Q: What does PBE+D3 give for a sheet of TeI?
A: The calculated largest gap near E$_F$ is 0.809 eV and the calculated HOMO-LUMO energy gap ΔE$_{HL}$ is 0.809 eV.

Task: estimate the PBE result for the (110) surface of zinc-blende GaN (F-43m) (8.0 Å film).
Answer: γ$_{surf}$ 1.7 J m-2

Q: What does r2SCAN give for the (001) facet of rocksalt CdO (14.1 Å thick film)?
A: The E$_{vac}$ − E$_{VBM}$ is 5.0 eV.

Task: estimate the PBE result for the neutral v$_{\mathrm{In}}$ defect in GaInCdO$_4$ (Imma) (supercell of 28 atoms).
Answer: average outward breathing displacement of the defect's nearest neighbours 0.157 Å and maximum host-atom displacement Δr$_{max}$ 0.201 Å